Compound, Symmetry, Case, Functional, Remark, Result
tetragonal CoIr2Nb, P4/mmm, -, vdW-DF3-opt1, -, electronic density of states near the Fermi level (within about 0.4 eV) 0.635 states/eV per atom
tetragonal BiPd6Ta, P4/mmm, "neutral palladium-site vacancy (next to 8 Pd and 4 Ta), 32-atom cell", r2SCAN, -, electronic density of states near the Fermi level (within about 0.4 eV) 0.523 states/eV per atom
orthorhombic Rh2PtCdO6, Cmmm, "fluorine substituting for oxygen (2-fold site), 1 in 24", WC, -, electronic density of states near the Fermi level (within about 0.4 eV) 0.621 states/eV per atom
Y6PAs5, C2/m, "neutral As vacancy (site 2 of 3), 36-atom cell", HSE12s, -, electronic density of states near the Fermi level (within about 0.4 eV) 0.154 states/eV per atom
orthorhombic Al2CuCo, Cmme, -, r2SCAN, -, electronic density of states near the Fermi level (within about 0.4 eV) 0.150 states/eV per atom
trigonal AlGa2N2As, P3m1, "sulfur substituting for arsenic (next to 1 Al and 3 Ga), 25% S", HISS, "doubtful: the cells may differ in a second way, such as a distortion that only some of them made, so their differences needn't come from the stated change", electronic density of states near the Fermi level (within about 0.4 eV) 0.077 states/eV per atom
tetragonal Zn4Y3Sr, P4/mmm, "neutral hydrogen at an interstitial site, 32-atom cell", v2-sregTM, -, electronic density of states near the Fermi level (within about 0.4 eV) 0.749 states/eV per atom
In5Sn2Bi4, P2/m, -, r2SCAN, -, electronic density of states near the Fermi level (within about 0.4 eV) 0.468 states/eV per atom
trigonal AgBa2, P31m, "zinc substituting for silver (site 1 of 2), 1 in 9", PBEsol, -, electronic density of states near the Fermi level (within about 0.4 eV) 1.161 states/eV per atom
orthorhombic Mo3Nb2Ta, Pmma, -, PBEsol, -, electronic density of states near the Fermi level (within about 0.4 eV) 0.732 states/eV per atom; polycrystalline shear modulus in the Voigt-Reuss-Hill approximation 82.04 GPa; VRH-averaged elastic modulus E 220.5 GPa; Hill-averaged Poisson ratio 0.344; polycrystalline longitudinal elastic wave velocity v_l 5.567 km/s; polycrystalline transverse sound velocity 2.717 km/s
trigonal In3Pt2RhMg3, P31m, "neutral magnesium antisite on the indium site, 54-atom cell", HSE12s, -, electronic density of states near the Fermi level (within about 0.4 eV) 0.349 states/eV per atom
MnFe6Ga, P-6m2, -, r2SCAN, -, electronic density of states near the Fermi level (within about 0.4 eV) 0.749 states/eV per atom; spin polarization near the Fermi level -52.33 %; largest atomic spin magnetic moment 3.425 μ_B